First-principles data

| Crystal | Space group | Method | Result |
|---|---|---|---|
| CeCmV2O8 | I-4m2 | r²SCAN+U | average Bader charge of Ce 2.25 e; ⟨q_Bader⟩(Cm) 2.24 e; average Bader charge of V 2.28 e; average Bader charge of O -1.13 e |
| intermetallic Sr3Rh3Ga8 | Immm | r2SCAN | average Bader charge of Sr 1.33 e; average Bader charge of Rh -0.85 e; average Bader charge of Ga -0.18 e |
| intermetallic VMo4Rh5 | Pmmm | r2SCAN | average Bader charge of V 1.03 e; average Bader charge of Mo 0.66 e; average Bader charge of Rh -0.74 e |
| LuY7O12 | I212121 | r2SCAN | average Bader charge of Lu 2.18 e; average Bader charge of Y 2.21 e; average Bader charge of O -1.47 e |
| Rb2CuAuF6 | I4/mmm | r2SCAN | average Bader charge of Rb 0.91 e; average Bader charge of Cu 1.40 e; average Bader charge of Au 1.12 e; average Bader charge of F -0.72 e |
| Pd6In2H | Fm-3m | r2SCAN | average Bader charge of Pd -0.27 e; average Bader charge of In 0.85 e; average Bader charge of H -0.09 e |
| CsC4O3N2H4I | P-1 | r2SCAN | average Bader charge of Cs 0.90 e; average Bader charge of C 1.25 e; average Bader charge of O -1.24 e; average Bader charge of N -1.34 e; average Bader charge of H 0.32 e; average Bader charge of I -0.76 e |
| intermetallic Ni2VAl | Fm-3m | r2SCAN | average Bader charge of Ni -1.41 e; average Bader charge of V 1.07 e; average Bader charge of Al 1.74 e |
| intermetallic NiZn2In | Cmcm | r2SCAN | average Bader charge of Ni -0.57 e; average Bader charge of Zn 0.11 e; average Bader charge of In 0.35 e |
| intermetallic WPt5 | Cmmm | r2SCAN | average Bader charge of W 1.47 e; average Bader charge of Pt -0.29 e |
| Bi2Cu5B4O14 | P-1 | r2SCAN | average Bader charge of Bi 1.92 e; average Bader charge of Cu 1.21 e; average Bader charge of B 2.41 e; average Bader charge of O -1.40 e |
| Rh3Pd2Ga3 | Immm | r2SCAN | average Bader charge of Rh -0.53 e; average Bader charge of Pd -0.24 e; average Bader charge of Ga 0.69 e |